First-principles data

Mg3CdTe4 (P-43m), interstitial Au, an ordered alloy by r2SCAN+rVV10 with HSE06 band edges (remark: a lower state may be missing; spin-orbit coupling matters here, and is left out; less sure for a partly filled d or f shell; the host's gap may be too narrow) => charge-state transition level (+/-) referenced to the VBM 1.97 eV, charge-state transition level (+/-) under the CBM 0.78 eV